Simulation summary

According to DFT (LDA), a CsCl-type NiAl bicrystal with Mn-for-Al substitution at its Σ5 (210)[001] symmetric tilt boundary (areal solute density 1.36 atoms/nm²) has a magnetic moment of the Mn solute of 3.21 Bohr magnetons.